First-principles data

diffusion of the substitutional W–V_Ru complex along the [11̄0]-axis Σ3 (112) symmetric tilt grain boundary of RuAl (CsCl type)
functional: GGA-PBEsol
remark: not checked against measurements; the defect's lowest form includes an antisite, and might come apart
E_seg relative to the same defect in bulk RuAl (negative = bound): -1.38 eV